{"formula": "AgOPTh", "sg": "P4/nmm", "xc": "r²SCAN+SOC", "remark": "The undoped crystal's own electrons and holes change the coefficient by 10 μV/K or more up to 10¹⁸ per cm³ at 300 K, up to 10¹⁹ at 600 K and up to 10¹⁹ at 900 K, and the second set's often at heavier doping and lower temperature too. Those values hang on the gap, and on giving electrons and holes the same relaxation time. r2SCAN usually makes a gap too narrow. HSE06 gives these bands a gap of 0.30 eV", "300 K intrinsic carrier concentration [cm^-3]": 5.5e+17, "600 K intrinsic carrier concentration [cm^-3]": 4e+18, "900 K intrinsic carrier concentration [cm^-3]": 1.2e+19}
{"formula": "Hg3MgSe4", "sg": "P-43m", "case": "valence-band holes", "xc": "r²SCAN+SOC", "remark": "The undoped crystal's own electrons and holes change the coefficient by 10 μV/K or more up to 10¹⁸ per cm³ at 300 K, up to 10¹⁹ at 600 K and up to 10²⁰ at 900 K, and the second set's often at heavier doping and lower temperature too. Those values, of which some even have their sign reversed, hang on the gap, and on giving electrons and holes the same relaxation time. r2SCAN usually makes a gap too narrow. HSE06 gives these bands a gap of 0.65 eV", "thermopower at 600 K for a doping level of 1e+18 cm⁻³ [uV/K]": -106, "thermopower at 600 K for a doping level of 1e+19 cm⁻³ [uV/K]": 339, "thermopower at 600 K for a doping level of 1e+20 cm⁻³ [uV/K]": 244, "thermopower at 600 K for a doping level of 1e+21 cm⁻³ [uV/K]": 108}
{"formula": "V2AlC MAX phase", "sg": "P63/mmc", "xc": "r2SCAN meta-GGA", "v_F,rms [×10⁶ m/s]": 0.34, "logarithmic moment ω_ln of the Eliashberg function [meV]": 33, "λ-weighted rms phonon frequency √⟨ω²⟩ [meV]": 43, "λ⟨ω²⟩ [meV²]": 640, "phonon energy at 50% of the integrated e-ph coupling strength λ [meV]": 32, "highest phonon energy ħω_max [meV]": 90}
{"formula": "A-type Eu2O3", "sg": "P-3m1", "xc": "HSE06 hybrid DFT", "electronic dielectric constant": 4.34, "refraction index": 2.08, "double refraction": 0.029, "sub-bandgap reflectance": 0.123, "electronic polarizability [Å³ per formula unit]": 9.01, "experiment": "Eu2O3 (B-type, C2/m): refractive index = 2.07 (at 589 nm, only one index listed); Eu2O3 (Ia-3): electronic permittivity = 4.45 (square of refractive index)"}